{"compound": "Sc₃TaNb₂C₆", "space_group": "C2/m", "method": "r²SCAN", "lattice parameter a [Å]": 5.541, "b-axis lattice constant [Å]": 9.597, "lattice parameter c [Å]": 5.615, "crystal density [g cm⁻³]": 6.759, "average nearest-neighbor distance [Å]": 2.247, "conventional unit cell angle β [°]": 109.2}
{"compound": "orthorhombic perovskite potassium niobate", "system": "rubidium incorporated on the potassium sublattice, 1 out of 6", "method": "r²SCAN", "lattice parameter a [Å]": 3.969, "b-axis lattice constant [Å]": 5.737, "lattice parameter c [Å]": 5.767, "mean distance between the dopant and its 12 nearest neighbours [Å]": 2.871, "change in average atomic volume [%]": 0.903}
{"compound": "La₂Pd₄InSi₃", "space_group": "P4̄m2", "system": "Pt_Pd (site 3 of 3), 1 in 16", "method": "r²SCAN", "lattice parameter a [Å]": 4.324, "lattice parameter c [Å]": 10.36, "mean distance between the dopant and its 5 nearest neighbours [Å]": 2.584, "change in average atomic volume [%]": -0.028}
{"compound": "Sr₂CuO₂ClI", "space_group": "I4mm", "method": "r²SCAN", "lattice parameter a [Å]": 3.984, "lattice parameter c [Å]": 18.34}
{"compound": "Ag₃AsS₄", "space_group": "Pmn2₁", "system": "Zn_As, 1 in 4", "method": "r²SCAN", "lattice parameter a [Å]": 7.819, "b-axis lattice constant [Å]": 6.907, "lattice parameter c [Å]": 6.657, "mean distance between the dopant and its 4 nearest neighbours [Å]": 2.292, "change in average atomic volume [%]": -0.617}
{"compound": "CaC2-type YC₂", "system": "Se_C, 1 in 16", "method": "r²SCAN", "lattice parameter a [Å]": 3.700, "lattice parameter c [Å]": 6.346, "average distance from the dopant site to its nearest neighbor [Å]": 1.854, "change in average atomic volume [%]": 3.942}
{"compound": "Zr₅In₂Sn", "space_group": "I4/mcm", "method": "r²SCAN", "lattice parameter a [Å]": 7.590, "lattice parameter c [Å]": 12.68}
{"compound": "CdCN₂", "space_group": "R3̄m", "system": "Se_Cd, 1 in 8", "method": "GGA-PBEsol", "lattice parameter a [Å]": 3.528, "lattice parameter c [Å]": 14.51, "mean distance between the dopant and its 6 nearest neighbours [Å]": 2.444, "change in average atomic volume [%]": 0.964}